Computed values

[r²SCAN+D4] orthorhombic BiSb (bismuth antimonide) (Pmma), (012) slab: WF = 4.3 eV
[r²SCAN+rVV10] triclinic Au4MoTe4 (P1): E_form = -0.1 eV atom⁻¹
[r²SCAN+rVV10] orthorhombic Pb5HfO8 (P21212): V/N = 18 Å^3/atom
[r²SCAN+D4] trigonal V7Se8 (P-3m1): calculated density = 5.81 g/cm³, energy above the lowest-energy combination of other phases = 24 meV per atom, total DOS at the Fermi energy = 0.30 per eV per atom
[r2SCAN meta-GGA] Nd2PdPb (Pmn21) (remark: 4f moments left out): net spin moment = 0.0 μB per atom
[r²SCAN+rVV10] IrMoO5 (P-1): maximum on-site magnetic moment = 0.40 Bohr magnetons, μ0M = 0.15 T, abs(P(EF)) = 68 %, energy by which FM order is favored over the best competing order = 7 meV per magnetic atom
[r²SCAN+U+rVV10] rhombohedral BiNi2TiO6 (R3): computed band gap = 1.5 eV
[r²SCAN+rVV10] Cu2Mo2S5 (P21/c): V/N = 17 Å^3/atom
[r2SCAN meta-GGA] rhombohedral Sc2RhO5 (R-3m): calculated density = 4.11 g/cm³, energy above the lowest-energy combination of other phases = 240 meV per atom, cohesive energy of the solid = 5.99 eV atom⁻¹, total DOS at the Fermi energy = 0.24 per eV per atom
[r²SCAN+U] monoclinic La2CuAlO6(010) (P21/c): specific surface energy = 1.4 J m⁻²
[r2SCAN meta-GGA] triclinic Cu15O12(AsO4)2 (P-1): net spin moment = 0.0 μB per atom
[r2SCAN meta-GGA] Ti3Ta7V2Cr18 (R3m): calculated density = 9.93 g/cm³, energy above the lowest-energy combination of other phases = 38 meV per atom, cohesive energy of the solid = 4.71 eV atom⁻¹, total DOS at the Fermi energy = 0.54 per eV per atom